Computed values

Compound & Case & Method & Remark & Integrated spin density summed over all Ge sites [electrons] & Integrated spin density summed over all Hf sites [electrons] & Integrated spin density summed over all O sites [electrons] & Integrated spin density summed over all Zr sites [electrons] \\
\hline
baddeleyite (ZrO2) & Ge-Hf pair (Ge_{Zr}–Hf_{Zr}), charge state -1, total spin 1/2, approximate point group C1 & PBEsol on HSE06 geometries & this charge is never the stable one & 0.43 & 0.00 & 0.49 & 0.08 \\